DFT results

Within PBEsol, the (001) face of orthorhombic Mn-Pt-Ni compound Mn2Pt6Ni in Fmmm (5.8 Å film) (remark: not the ground state) is found to have a computed Eg of 0.00 eV.
The (010) surface of KTl2Br3 in Immm (9.8 Å film) was studied in HSE06, where its computed Eg equals 4.05 eV.
orthorhombic strontium silver tin sulfide (SrAg2SnS4) in I222 was studied in PBEsol (remark: doubtful: the gap is so narrow that the bands may be crossed or inverted), where its computed Eg equals 0.04 eV.
The (100) face of tetragonal Rh2YB2C in I4/mmm (3.7 Å film) was studied in SCAN+rVV10, where its computed Eg equals 0.00 eV.
Within HSE06, orthorhombic Ba-Pt-Zn compound BaPtZn3 in Cmc2_1 is found to have a computed Eg of 0.00 eV.
The (10-10) face of trigonal Mg-Ir-Ag compound Mg6Ir2Ag in P-3m1 (7.9 Å film) was studied in HSE12s, where its computed Eg equals 0.00 eV.
Within MS0, tetragonal Zr-Ni-Cu compound Zr4NiCu in P4/mcc is found to have a computed Eg of 0.00 eV.
Within r²SCAN, the (100) surface of Al5AsSb4 in Imm2 (6.4 Å film) is found to have a computed Eg of 0.38 eV.
Within HSE06, the (11-20) face of trigonal magnesium yttrium platinum silicide (MgYPt2Si2) in P-3m1 (6.3 Å film) is found to have a computed Eg of 0.00 eV.
The (100) face of tetragonal lanthanum palladium oxide (La2PdO2) in I4/mmm (9.9 Å film) was studied in r²SCAN, where its computed Eg equals 0.00 eV.
Within PBEsol, the (110) face of tetragonal Zr-Ti-Ru compound ZrTi2Ru3 in P4/mmm (4.4 Å film) is found to have a computed Eg of 0.00 eV.
Within HSE06+D3(BJ), an isolated sheet of tetragonal palladium bismuth selenide (Pd5BiSe2) in I4/mmm (2 layers) is found to have a computed Eg of 0.00 eV.
hexagonal magnesium yttrium copper germanide (Mg3Y3CuGe2) in P-62m was studied in WC, where its computed Eg equals 0.00 eV.
Within HSEsol, the (100) face of tetragonal ZnCd2SeTe2 in I-4m2 (8.8 Å film) is found to have a computed Eg of 2.10 eV.
Within HSE06, monoclinic BiSb2As5Te6 in Pm is found to have a computed Eg of 0.00 eV.
tetragonal CdLiPSe4 in I-4 was studied in HSE06, where its computed Eg equals 2.89 eV.
Within HISS, Tm2Ni2Al in Immm is found to have a computed Eg of 0.00 eV.
Within HISS, orthorhombic Ru-Co-Ni-Al compound RuCo2Ni3Al6 in Pmm2 is found to have a computed Eg of 0.00 eV.
Within HSE06, the (11-20) face of rhombohedral Ba-Sr-Pd-Ga compound BaSrPdGa in R3m (6.7 Å film) is found to have a computed Eg of 0.00 eV.
Within HSE06, the (001) face of tetragonal tantalum titanium carbide (TaTi4C5) in I4/m (4.3 Å film) is found to have a computed Eg of 0.00 eV.
The (11-20) face of trigonal Rh-Ni-Ga compound Rh3NiGa2 in P-3m1 (6.3 Å film) was studied in HSE06, where its computed Eg equals 0.00 eV.
Within PBEsol, BaPt2Cu2Au in Cccm is found to have a computed Eg of 0.00 eV.
Na4LiRuO4 in C2 was studied in HSE06, where its computed Eg equals 3.05 eV.
Within PBEsol, a (001) film of MoCoGe (about 14 Å thick (on the ordered crystal's own axes), with Ta for the outermost Mo) is found to have a computed Eg of 0.00 eV.
monoclinic ordered Cs0.5Rb0.5SbS2 in C2 was studied in HSEsol, where its computed Eg equals 2.54 eV.
An isolated sheet of rhombohedral V2CAs2 in R-3m (1 layer) was studied in HSE06+D3(BJ), where its computed Eg equals 0.00 eV.
orthorhombic Hf-Pt-Pd compound HfPtPd2 in Cmcm was studied in HSE12s, where its computed Eg equals 0.00 eV.
The (001) face of orthorhombic Hf-Co-Al compound HfCoAl2 in Cmcm (16.5 Å film) was studied in HSE06, where its computed Eg equals 0.00 eV.
Within HSE06, the (010) surface of La6GeSe5 in C2/m (6.4 Å film) is found to have a computed Eg of 0.00 eV.
Within vdW-DF-C09, a slab cut parallel to the (001) plane of Fe-Ir-Ni compound Fe2Ir5Ni2 (about 11 Å thick (on the ordered crystal's own axes), with Mn for the outermost Fe) is found to have a computed Eg of 0.00 eV.
CsKV2N4 in I-4m2 was studied in OFR2, where its computed Eg equals 0.63 eV.
Within HSE06, the (111) face of cubic francium palladium bromide (Fr2PdBr6) in Fm-3m (18.6 Å film) is found to have a computed Eg of 2.00 eV.